DFT results

According to r2SCAN, Ag2ZnSnS4 [I-42m] has a bulk modulus of 62 GPa. At the r2SCAN+U level, monoclinic O6Ti2V [P21/c] shows a bulk modulus of 224 GPa.